r2SCAN+SOC run on TiPdCuIn intermetallic (F-43m), neutral titanium-on-palladium antisite (Ti_{Pd}), 32-atom host supercell, chemical potentials taken from the elemental phases (remark: doubtful: it includes the strain energy of another functional's geometry) finished: defect formation energy = 1.96 eV